Simulation summary

Q: What does DFT-HSE06 give for Sc5Co2In4 (Pbam)?
A: The density of states within about 0.4 eV of the Fermi energy is 0.395 states/eV per atom.

Q: What does SCAN give for Al₈Ge (I4/mmm) (remark: doubtful)?
A: The density of states within about 0.4 eV of the Fermi energy is 0.429 states/eV per atom.